Calculated properties

crystal & space group & method & result \\
\hline
MoFe4Ni15 & P4/mmm, tetragonal & r²SCAN + spin-orbit coupling & spin magnetisation 1.16 T \\
Ba2GdTaO6 & Fm-3m, cubic & DFT (r2SCAN) & sizes of spin moments (with spin-orbit coupling, Gd) 6.81 μB; net spin moment (with spin-orbit coupling) 6.97 μB per formula unit \\
La6Sb3P2Te & C2/m, monoclinic & r²SCAN+rVV10 & nearest neighbours (La–P) 3.05 Å; nearest neighbours (La–Sb) 3.15 Å; nearest neighbours (La–Te) 3.22 Å \\
SnO & I4/m, tetragonal & r²SCAN+rVV10 & mean Bader charge (Sn) 1.33 e; mean Bader charge (O) -1.33 e \\
TiAu2Zn & Fm-3m, cubic & DFT (r2SCAN) & elastic constant (C11) 159 GPa; elastic constant (C12) 149 GPa; elastic constant (C44) 69.4 GPa \\
NaCa2PuTe4 & P2/m & r²SCAN+rVV10 & electron density of states mass 12 m_e; effective density of conduction states at 300 K 1e+21 per cm³; distance to the next conduction band of its spin 0.06 eV; hole mass 0.52 m_e; hole density of states mass 0.57 m_e; effective density of valence states at 300 K 1.1e+19 per cm³ \\
YBiTe & P4/nmm, tetragonal & r²SCAN+rVV10 & unscreened plasma energy of free electrons 4.61 eV; least unscreened plasma energy over polarisations 0.90 eV; lowest plasmon 15.49 eV; sunlight absorbed by an opaque piece 48 %; daylight through a 10 nm film 48 %; width of hyperbolic range 1.39 eV \\
InBS2 & R-3m, rhombohedral & r²SCAN shifted to the HSE06 gap & calculated onset above band gap 0.10 eV; onset of direct absorption at 10 per μm 2.55 eV; direct absorption at 589 nm 0.00 per μm; efficiency of an ideal solar cell 0.5 μm thick by direct absorption 15.1 % \\
Ti2MnFeIr2Al2 & P-4m2, tetragonal & DFT (r2SCAN) & quadrupole coupling size (Al) 0.948 MHz; highest NQR line (Al) 0.279 MHz \\
Sc2Zn3Al3 & Pm, monoclinic & DFT (r2SCAN) & absorption of a small sphere in water (400 to 700 nm) 16 μm²/μm³; absorption of a small sphere in water (700 to 1350 nm) 4.6 μm²/μm³ \\
C6H10N4O8S2Zn & P-1, triclinic & r²SCAN+rVV10 & mean electron mass 7.40 m_e \\
AgCrTiS4 & P2, monoclinic & DFT (r2SCAN) & Neel temperature 47 K; mean field temperature 73 K; Curie Weiss temperature 31 K; magnon bandwidth 17 meV; fastest magnon speed 3.5 km/s; slowest magnon speed 1.8 km/s \\